Calculated properties

compound & space group & case & method & remark & result \\
\hline
H4Pb2CuO4Br2 & P4mm & - & GW (G₀W₀@r2SCAN) & - & median energy of the optical transitions 9.808 eV \\
vanadium diselenide (VSe₂) & No. 164 & spins antiparallel between neighbouring (101̄0) planes & MS-PBEl & doubtful: it includes the strain energy of another functional's geometry & energy relative to the ferromagnetic start 21.13 meV per V atom \\